Calculated properties

Crystal  Symmetry  System  Functional  Remark  E_surf [J/m^2]
Cr2SiO5  P-1  (010) slab  r²SCAN  -  1.5
Sn4Zn2Li3  P63/mmc  (10-10) slab  r²SCAN  -  0.8
bismuth silicon oxide (Bi12SiO20)  I-4  (130) slab  r²SCAN  -  0.4
LiCrN2  I-42d  (101) surface  r²SCAN  -  1.2
holmium oxysulfate (Ho2O2(SO4))  C2/c  (20-1) slab  r²SCAN  -  0.8
TiTeS  P3m1  (0001) slab  r2SCAN+rVV10  -  0.2
Ag2Te17  C2  (100) slab  r2SCAN+rVV10  may be polar  0.3
ordered Hf1.5Ti0.5NiPdGe2  Cmm2  (001) slab, without spin polarization  r²SCAN  may be polar  1.8